orthorhombic antiperovskite Ba$_3$GeO / r2SCAN+rVV10 / formation energy per atom: -1.56 eV per atom
TiPt$_2$Zn (Fm-3m), neutral Zn vacancy / r²SCAN / change in net spin moment caused by a single vacancy: 0.00 μ_B
tetragonal rubidium platinum chloride Rb₂PtCl₄ (P4/mmm) / r2SCAN+rVV10 / V/N: 31.1 Å^3/atom
BaLa$_4$Y$_5$ (P-6m2) / PBE / formation energy per atom: 0.05 eV per atom
CdGa$_2$Se$_2$S$_2$ (100) surface (P2$_1$) / HSE06, with the vacuum from r2SCAN+rVV10 / HSE06 ionization potential of the most stable surface: 7.34 eV / HSE06 electron affinity: 4.46 eV
ThIr$_2$Al$_3$ (P6/mmm) / r²SCAN / V/N: 17.7 Å^3/atom
tetragonal GeAs (110) surface / r²SCAN / work function φ: 4.47 eV
negatively charged NV center in diamond at a strain of (−1.5%, +1.5%, 0%) and a ¹³C abundance of 3.55% / r2SCAN hyperfine tensors / number of nuclear memory qubits per defect: 1.42
SrIr$_2$Si$_2$ (I4/mmm) / PBE / ρ$_{calc}$: 9.73 g cm⁻³ / energy relative to the most stable decomposition products: -112 meV/atom / cohesion energy: 5.94 eV per atom / total density of states (TDOS) at E$_F$: 0.27 per eV per atom
InAs/In$_2$AsSb (cation first, ε = +1.5% in In$_2$AsSb) / PBEsol / absolute value of the barrier strain: 5.10 %
K$_5$Tl(IO$_3$)$_6$ (P3) / r²SCAN / net magnetic moment μ: 0.00 μ_B/atom
Cs2BaAu3Sn2 (R-3m), no spin / PBE / formation energy per atom: -0.41 eV per atom